First-principles data

r2SCAN run on amorphous oxide with a metal composition of In:Ga:Zn = 2:1:1, In atom (bonded to 6 O; 2.66 Å from the defect) at interstitial H (charge -1; as a hydroxyl; nearest metals Ga at 2.4 Å, In at 2.7 Å, In at 2.7 Å, In at 2.8 Å and In at 2.8 Å) (remark: such values missed their lab check, which had only other elements; a learned potential made the glass; metals trap two of the electrons, and in HSE06 such forms are almost never as stable as charge +1) finished: C_Q(¹¹⁵In) = 274 MHz, EFG asymmetry parameter η = 0.58
r2SCAN run on a-InGaZnO₄ (cooling rate 270 K/ps), In atom (bonded to 6 O; 3.59 Å from the defect) at an O vacancy holding two H (charge 0; as two H on metals; the missing O was bonded to 2 In, 1 Ga and 1 Zn; nearest metals Ga at 1.8 Å, In at 2.2 Å, In at 2.3 Å, Zn at 2.3 Å and In at 3.6 Å) (remark: such values missed their lab check, which had only other elements; a learned potential made the glass) finished: C_Q(¹¹⁵In) = 93 MHz, EFG asymmetry parameter η = 0.73
r2SCAN run on amorphous In-Ga oxide (In:Ga = 3:1), In atom (bonded to 5 O; to 6 O without the defect; 2.49 Å from the defect) at an O vacancy (charge +2; the missing O was bonded to 4 In; nearest metals In at 2.3 Å, In at 2.3 Å, In at 2.5 Å, In at 3.0 Å and In at 3.2 Å) (remark: such values missed their lab check, which had only other elements; a learned potential made the glass; includes a lasting rearrangement of the glass) finished: C_Q(¹¹⁵In) = 135 MHz, EFG asymmetry parameter η = 0.66
HSE06 on r²SCAN geometries run on amorphous In-Ga-Zn oxide (In:Ga:Zn = 4:1:1), In atom (bonded to 6 O; 3.10 Å from the defect) at interstitial H (charge +1; as a hydroxyl; nearest metals In at 2.5 Å, In at 2.6 Å, In at 2.8 Å, Ga at 3.1 Å and In at 3.1 Å) (remark: such values missed their lab check, which had only other elements; a learned potential made the glass) finished: C_Q(¹¹⁵In) = -147 MHz
LAK on r²SCAN geometries run on am-In₂O₃, In atom (bonded to 5 O; 2.71 Å from the defect) at an O vacancy (charge 0; the missing O was bonded to 4 In; nearest metals In at 1.6 Å, In at 2.1 Å, In at 2.1 Å and In at 2.7 Å) (remark: such values missed their lab check, which had only other elements; a learned potential made the glass; it may ionize in a larger cell) finished: C_Q(¹¹⁵In) = 338 MHz
r2SCAN run on amorphous oxide with a metal composition of In:Ga:Zn = 3:1:2, In atom (bonded to 5 O; 3.85 Å from the defect) at interstitial H (charge -1; as H on metal; nearest metals Zn at 1.7 Å, In at 1.9 Å, In at 2.8 Å, Zn at 3.0 Å and Zn at 3.2 Å) (remark: such values missed their lab check, which had only other elements; a learned potential made the glass; usually not the lowest form at this charge; includes a lasting rearrangement of the glass) finished: C_Q(¹¹⁵In) = 136 MHz, EFG asymmetry parameter η = 0.79
HSE06 on r²SCAN geometries run on amorphous oxide with a metal composition of In:Ga:Zn = 3:1:1, In atom (with a share of the trapped electrons; neighbours O at 2.21, 2.27, 2.40 and 2.50 Å; nearest metal Zn at 2.63 Å; 2.54 Å from the defect) at interstitial H (charge -1; as a hydroxyl; nearest metals In at 2.5 Å, Zn at 2.7 Å, In at 2.7 Å, In at 2.8 Å and Zn at 3.1 Å) (remark: such values missed their lab check, which had only other elements; a learned potential made the glass; it may ionize in a larger cell; metals trap two of the electrons, and in HSE06 such forms are almost never as stable as charge +1) finished: C_Q(¹¹⁵In) = -350 MHz, EFG asymmetry parameter η = 0.51
HSE06 on r²SCAN geometries run on amorphous oxide with a metal composition of In:Ga:Zn = 4:2:3, In atom (bonded to 5 O at 2.03 to 2.19 Å), defect-free, quenched sample 4 (remark: such values missed their lab check, which had only other elements; a learned potential made the glass; the sign means little, as η is near 1) finished: C_Q(¹¹⁵In) = 364 MHz
LAK on r²SCAN geometries run on amorphous oxide with a metal composition of In:Ga:Zn = 5:1:6, In atom (bonded to 5 O; 2.94 Å from the defect) at interstitial H (charge -1; as a hydroxyl; nearest metals In at 2.2 Å, Zn at 2.4 Å, Zn at 2.5 Å, In at 2.5 Å and In at 2.9 Å) (remark: such values missed their lab check, which had only other elements; a learned potential made the glass; metals trap two of the electrons, and in HSE06 such forms are almost never as stable as charge +1; includes a lasting rearrangement of the glass) finished: C_Q(¹¹⁵In) = -120 MHz
r2SCAN run on amorphous oxide with a metal composition of In:Ga:Zn = 10:1:1, In atom (neighbours O at 2.11, 2.12, 2.22, 2.35 and 2.37 Å; H at 1.94 Å; nearest metal In at 3.29 Å; 1.94 Å from the defect) at an O vacancy holding one H (charge +1; as H on metal; the missing O was bonded to 3 In; nearest metals In at 1.9 Å, In at 2.2 Å, In at 2.8 Å, In at 3.3 Å and In at 3.6 Å) (remark: such values missed their lab check, which had only other elements; a learned potential made the glass) finished: C_Q(¹¹⁵In) = -107 MHz, EFG asymmetry parameter η = 0.68
HSE06 on r²SCAN geometries run on amorphous In-Ga-O with In:Ga = 1:2, In atom (bonded to 5 O at 2.08 to 2.14 Å), defect-free, quenched sample 2 (remark: such values missed their lab check, which had only other elements; a learned potential made the glass) finished: C_Q(¹¹⁵In) = -157 MHz